Computed values

* RhBO3 (space group R-3c), temperature: 300: Boltzmann equation in PET-MAD, on a structure that the potential relaxed and DFT didn't Tr(κ_L)/3 at 300 K (BTE, ML interatomic potential) 52.23 W/(m K), lattice thermal conductivity along the most conductive direction at 300 K from the Boltzmann transport equation with a machine-learned potential 54.62 W/(m K), lowest directional lattice thermal conductivity at 300 K from the Boltzmann transport equation with a machine-learning interatomic potential 47.44 W/(m K), max-to-min anisotropy ratio of the phonon thermal conductivity at 300 K from BTE calculations with a machine-learned force field 1.15, directionally averaged lattice thermal conductivity κ_L of the isotopically pure crystal at 300 K from the phonon BTE with an ML potential 52.43 W/(m K), average phonon broadening relative to mode frequency at 300 K from the BTE with a machine-learning force field 0.6 %
* BaIn4P4 (space group P-3m1), temperature: 300: Boltzmann equation in PET-MAD, on a structure that the potential relaxed and DFT didn't Tr(κ_L)/3 at 300 K (BTE, ML interatomic potential) 11.17 W/(m K), lattice thermal conductivity along the most conductive direction at 300 K from the Boltzmann transport equation with a machine-learned potential 12.97 W/(m K), lowest directional lattice thermal conductivity at 300 K from the Boltzmann transport equation with a machine-learning interatomic potential 7.57 W/(m K), max-to-min anisotropy ratio of the phonon thermal conductivity at 300 K from BTE calculations with a machine-learned force field 1.71, directionally averaged lattice thermal conductivity κ_L of the isotopically pure crystal at 300 K from the phonon BTE with an ML potential 11.25 W/(m K), average phonon broadening relative to mode frequency at 300 K from the BTE with a machine-learning force field 0.9 %
* K₃RhF₆ (space group R3̄, #148), temperature: 300: Boltzmann equation in PET-MAD, on a structure that the potential relaxed and DFT didn't Tr(κ_L)/3 at 300 K (BTE, ML interatomic potential) 1.19 W/(m K), lattice thermal conductivity along the most conductive direction at 300 K from the Boltzmann transport equation with a machine-learned potential 1.25 W/(m K), lowest directional lattice thermal conductivity at 300 K from the Boltzmann transport equation with a machine-learning interatomic potential 1.09 W/(m K), max-to-min anisotropy ratio of the phonon thermal conductivity at 300 K from BTE calculations with a machine-learned force field 1.15, directionally averaged lattice thermal conductivity κ_L of the isotopically pure crystal at 300 K from the phonon BTE with an ML potential 1.19 W/(m K), average phonon broadening relative to mode frequency at 300 K from the BTE with a machine-learning force field 5.9 %
* SrPdRh₂O₆ (space group C2/m, #12), temperature: 300: Boltzmann equation in PET-MAD, on a structure that the potential relaxed and DFT didn't Tr(κ_L)/3 at 300 K (BTE, ML interatomic potential) 18.01 W/(m K), lattice thermal conductivity along the most conductive direction at 300 K from the Boltzmann transport equation with a machine-learned potential 25.90 W/(m K), lowest directional lattice thermal conductivity at 300 K from the Boltzmann transport equation with a machine-learning interatomic potential 4.57 W/(m K), max-to-min anisotropy ratio of the phonon thermal conductivity at 300 K from BTE calculations with a machine-learned force field 5.66, directionally averaged lattice thermal conductivity κ_L of the isotopically pure crystal at 300 K from the phonon BTE with an ML potential 18.34 W/(m K), average phonon broadening relative to mode frequency at 300 K from the BTE with a machine-learning force field 0.6 %
* Ba₃ZrSiSe₇ (space group P6₃, #173), temperature: 300: Boltzmann equation in PET-MAD, on a structure that the potential relaxed and DFT didn't Tr(κ_L)/3 at 300 K (BTE, ML interatomic potential) 0.68 W/(m K), lattice thermal conductivity along the most conductive direction at 300 K from the Boltzmann transport equation with a machine-learned potential 1.01 W/(m K), lowest directional lattice thermal conductivity at 300 K from the Boltzmann transport equation with a machine-learning interatomic potential 0.51 W/(m K), max-to-min anisotropy ratio of the phonon thermal conductivity at 300 K from BTE calculations with a machine-learned force field 1.98, directionally averaged lattice thermal conductivity κ_L of the isotopically pure crystal at 300 K from the phonon BTE with an ML potential 0.70 W/(m K), average phonon broadening relative to mode frequency at 300 K from the BTE with a machine-learning force field 4.5 %
* BaIBr (barium bromoiodide) (space group Pnma, #62), temperature: 300: Boltzmann equation in PET-MAD, on a structure that the potential relaxed and DFT didn't Tr(κ_L)/3 at 300 K (BTE, ML interatomic potential) 0.86 W/(m K), lattice thermal conductivity along the most conductive direction at 300 K from the Boltzmann transport equation with a machine-learned potential 0.93 W/(m K), lowest directional lattice thermal conductivity at 300 K from the Boltzmann transport equation with a machine-learning interatomic potential 0.81 W/(m K), max-to-min anisotropy ratio of the phonon thermal conductivity at 300 K from BTE calculations with a machine-learned force field 1.14, directionally averaged lattice thermal conductivity κ_L of the isotopically pure crystal at 300 K from the phonon BTE with an ML potential 0.86 W/(m K), average phonon broadening relative to mode frequency at 300 K from the BTE with a machine-learning force field 3.1 %
* TlLaSe₄ (space group P4/n, #85), temperature: 300: Boltzmann equation in PET-MAD, on a structure that the potential relaxed and DFT didn't Tr(κ_L)/3 at 300 K (BTE, ML interatomic potential) 0.69 W/(m K), lattice thermal conductivity along the most conductive direction at 300 K from the Boltzmann transport equation with a machine-learned potential 0.84 W/(m K), lowest directional lattice thermal conductivity at 300 K from the Boltzmann transport equation with a machine-learning interatomic potential 0.39 W/(m K), max-to-min anisotropy ratio of the phonon thermal conductivity at 300 K from BTE calculations with a machine-learned force field 2.18, directionally averaged lattice thermal conductivity κ_L of the isotopically pure crystal at 300 K from the phonon BTE with an ML potential 0.70 W/(m K), average phonon broadening relative to mode frequency at 300 K from the BTE with a machine-learning force field 4.5 %
* SrNiCo₂O₆ (space group P3̄1m, #162), temperature: 300: Boltzmann equation in PET-OMat (on a structure that the potential relaxed and DFT didn't) Tr(κ_L)/3 at 300 K (BTE, ML interatomic potential) 14.50 W/(m K), lattice thermal conductivity along the most conductive direction at 300 K from the Boltzmann transport equation with a machine-learned potential 19.30 W/(m K), lowest directional lattice thermal conductivity at 300 K from the Boltzmann transport equation with a machine-learning interatomic potential 4.80 W/(m K), max-to-min anisotropy ratio of the phonon thermal conductivity at 300 K from BTE calculations with a machine-learned force field 4.01, directionally averaged lattice thermal conductivity κ_L of the isotopically pure crystal at 300 K from the phonon BTE with an ML potential 14.60 W/(m K), average phonon broadening relative to mode frequency at 300 K from the BTE with a machine-learning force field 1.0 %
* VO(PO₄) (vanadyl phosphate) (space group P4/nmm, #129), temperature: 300: Boltzmann equation in PET-MAD, on a structure that the potential relaxed and DFT didn't Tr(κ_L)/3 at 300 K (BTE, ML interatomic potential) 5.19 W/(m K), lattice thermal conductivity along the most conductive direction at 300 K from the Boltzmann transport equation with a machine-learned potential 7.41 W/(m K), lowest directional lattice thermal conductivity at 300 K from the Boltzmann transport equation with a machine-learning interatomic potential 0.77 W/(m K), max-to-min anisotropy ratio of the phonon thermal conductivity at 300 K from BTE calculations with a machine-learned force field 9.68, directionally averaged lattice thermal conductivity κ_L of the isotopically pure crystal at 300 K from the phonon BTE with an ML potential 5.20 W/(m K), average phonon broadening relative to mode frequency at 300 K from the BTE with a machine-learning force field 2.8 %
* K₂NbAsO₂ (space group Cmc2₁, #36), temperature: 300: Boltzmann equation in PET-MAD, on a structure that the potential relaxed and DFT didn't Tr(κ_L)/3 at 300 K (BTE, ML interatomic potential) 0.88 W/(m K), lattice thermal conductivity along the most conductive direction at 300 K from the Boltzmann transport equation with a machine-learned potential 0.95 W/(m K), lowest directional lattice thermal conductivity at 300 K from the Boltzmann transport equation with a machine-learning interatomic potential 0.76 W/(m K), max-to-min anisotropy ratio of the phonon thermal conductivity at 300 K from BTE calculations with a machine-learned force field 1.25, directionally averaged lattice thermal conductivity κ_L of the isotopically pure crystal at 300 K from the phonon BTE with an ML potential 0.88 W/(m K), average phonon broadening relative to mode frequency at 300 K from the BTE with a machine-learning force field 6.1 %
* YCuTe₂ (space group P3m1, #156), temperature: 300: Boltzmann equation in PET-MAD, on a structure that the potential relaxed and DFT didn't Tr(κ_L)/3 at 300 K (BTE, ML interatomic potential) 4.10 W/(m K), lattice thermal conductivity along the most conductive direction at 300 K from the Boltzmann transport equation with a machine-learned potential 4.50 W/(m K), lowest directional lattice thermal conductivity at 300 K from the Boltzmann transport equation with a machine-learning interatomic potential 3.29 W/(m K), max-to-min anisotropy ratio of the phonon thermal conductivity at 300 K from BTE calculations with a machine-learned force field 1.37, directionally averaged lattice thermal conductivity κ_L of the isotopically pure crystal at 300 K from the phonon BTE with an ML potential 4.13 W/(m K), average phonon broadening relative to mode frequency at 300 K from the BTE with a machine-learning force field 1.7 %
* BaZn₂As₂ (space group P3̄m1, #164), temperature: 300, grain: 50: Boltzmann equation in PET-MAD (on a structure that the potential relaxed and DFT didn't) Tr(κ_L)/3 at 300 K (BTE, ML interatomic potential) 4.20 W/(m K), lattice thermal conductivity along the most conductive direction at 300 K from the Boltzmann transport equation with a machine-learned potential 4.40 W/(m K), lowest directional lattice thermal conductivity at 300 K from the Boltzmann transport equation with a machine-learning interatomic potential 3.70 W/(m K), max-to-min anisotropy ratio of the phonon thermal conductivity at 300 K from BTE calculations with a machine-learned force field 1.18, directionally averaged lattice thermal conductivity κ_L of the isotopically pure crystal at 300 K from the phonon BTE with an ML potential 4.20 W/(m K), average phonon broadening relative to mode frequency at 300 K from the BTE with a machine-learning force field 2.4 %
* Zr2N2Se (space group P-3m1), temperature: 300: Boltzmann equation in PET-MAD (on a structure that the potential relaxed and DFT didn't) Tr(κ_L)/3 at 300 K (BTE, ML interatomic potential) 12.30 W/(m K), lattice thermal conductivity along the most conductive direction at 300 K from the Boltzmann transport equation with a machine-learned potential 14.20 W/(m K), lowest directional lattice thermal conductivity at 300 K from the Boltzmann transport equation with a machine-learning interatomic potential 8.60 W/(m K), max-to-min anisotropy ratio of the phonon thermal conductivity at 300 K from BTE calculations with a machine-learned force field 1.65, directionally averaged lattice thermal conductivity κ_L of the isotopically pure crystal at 300 K from the phonon BTE with an ML potential 13.00 W/(m K), average phonon broadening relative to mode frequency at 300 K from the BTE with a machine-learning force field 1.1 %
* YSeF (yttrium fluoroselenide) (space group P4/nmm, #129), temperature: 300: Boltzmann equation in PET-MAD, on a structure that the potential relaxed and DFT didn't Tr(κ_L)/3 at 300 K (BTE, ML interatomic potential) 3.77 W/(m K), lattice thermal conductivity along the most conductive direction at 300 K from the Boltzmann transport equation with a machine-learned potential 4.36 W/(m K), lowest directional lattice thermal conductivity at 300 K from the Boltzmann transport equation with a machine-learning interatomic potential 2.60 W/(m K), max-to-min anisotropy ratio of the phonon thermal conductivity at 300 K from BTE calculations with a machine-learned force field 1.68, directionally averaged lattice thermal conductivity κ_L of the isotopically pure crystal at 300 K from the phonon BTE with an ML potential 3.81 W/(m K), average phonon broadening relative to mode frequency at 300 K from the BTE with a machine-learning force field 3.3 %
* BaCd₂As₂ (space group P3̄m1, #164), temperature: 300: Boltzmann equation in PET-MAD, on a structure that the potential relaxed and DFT didn't Tr(κ_L)/3 at 300 K (BTE, ML interatomic potential) 3.06 W/(m K), lattice thermal conductivity along the most conductive direction at 300 K from the Boltzmann transport equation with a machine-learned potential 3.34 W/(m K), lowest directional lattice thermal conductivity at 300 K from the Boltzmann transport equation with a machine-learning interatomic potential 2.50 W/(m K), max-to-min anisotropy ratio of the phonon thermal conductivity at 300 K from BTE calculations with a machine-learned force field 1.33, directionally averaged lattice thermal conductivity κ_L of the isotopically pure crystal at 300 K from the phonon BTE with an ML potential 3.08 W/(m K), average phonon broadening relative to mode frequency at 300 K from the BTE with a machine-learning force field 3.2 %
* SrTiB₂O₆ (space group R3̄, #148), temperature: 300: Boltzmann equation in PET-MAD (on a structure that the potential relaxed and DFT didn't) Tr(κ_L)/3 at 300 K (BTE, ML interatomic potential) 4.90 W/(m K), lattice thermal conductivity along the most conductive direction at 300 K from the Boltzmann transport equation with a machine-learned potential 5.20 W/(m K), lowest directional lattice thermal conductivity at 300 K from the Boltzmann transport equation with a machine-learning interatomic potential 4.10 W/(m K), max-to-min anisotropy ratio of the phonon thermal conductivity at 300 K from BTE calculations with a machine-learned force field 1.26, directionally averaged lattice thermal conductivity κ_L of the isotopically pure crystal at 300 K from the phonon BTE with an ML potential 4.90 W/(m K), average phonon broadening relative to mode frequency at 300 K from the BTE with a machine-learning force field 2.4 %